Calculations on Ag3NbS2Se2 (space group Cmm2) with DFT-PBEsol yield an elastic Debye temperature of 185.1 K.

With DFT-PBEsol, we obtain for BaSrZnGe (space group R3m) an elastic Debye temperature of 184.5 K.

Calculations on Rb2Ag2TiSe4 (space group C222) with DFT-PBEsol yield an elastic Debye temperature of 178.0 K.

With PET-OMAD-S (machine-learned potential), we obtain for Ga2AlP2N (space group Cm) an elastic Debye temperature of 480.5 K.

With GFN1-xTB (tight binding), we obtain for B3AlP3As (space group Pmm2) an elastic Debye temperature of 649.9 K.

Calculations on BaSb2O6 (space group C2/m) with DFT-PBEsol yield an elastic Debye temperature of 354.4 K.

With DFT-HSE06, we obtain for LaZr3 (space group P-6m2) an elastic Debye temperature of 253.7 K.

With DFT-r2SCAN, we obtain for CsK2OCl (space group P4/mbm) an elastic Debye temperature of 206.7 K.

With optB88-vdW, we obtain for CaPtN (space group P4/mmm) an elastic Debye temperature of 342.2 K.

Calculations on CaMg5As4 (space group P-3m1) with DFT-PBEsol yield an elastic Debye temperature of 351.1 K.

Calculations on TiCoCu (space group Cmcm) with DFT-PBEsol yield an elastic Debye temperature of 419.7 K.

Calculations on MgHg3SeTe3 (space group Amm2) with DFT-PBEsol yield an elastic Debye temperature of 143.1 K.

Calculations on VS (space group P-6m2) with DFT-r2SCAN yield an elastic Debye temperature of 691.7 K.

With rigid-ion Morse (force field), we obtain for Mg2SnSiO6 (space group R3) an elastic Debye temperature of 608.1 K.

Calculations on LiCdPSe4 (space group I-4) with DFT-PBEsol yield an elastic Debye temperature of 155.4 K.

With DFT-r2SCAN, we obtain for MoRh (space group P-6m2) an elastic Debye temperature of 427.7 K.

Calculations on Au2CuIn (space group I4/mmm) with DFT-PBEsol yield an elastic Debye temperature of 154.2 K.

Calculations on Cu2CdGeSe2Te2 (space group Fmm2) with DFT-PBEsol yield an elastic Debye temperature of 219.6 K.

Calculations on CuZn2AlSe4 (space group I-42m) with DFT-PBEsol yield an elastic Debye temperature of 285.5 K.

With BEEF-vdW, we obtain for Cs2Rb2BeAs2 (space group R-3m) an elastic Debye temperature of 118.1 K.

Calculations on Rb2TiF4Cl2 (space group C2/m) with DFT-HSE06 yield an elastic Debye temperature of 180.9 K.

With DFT-PBEsol, we obtain for ZnAlAsS (space group R3m) an elastic Debye temperature of 368.1 K.

With DFT-PBEsol, we obtain for CsO3Cl (space group P21/m) an elastic Debye temperature of 155.9 K.

With DFT-HSE06, we obtain for Ta2VB4 (space group Immm) an elastic Debye temperature of 696.1 K.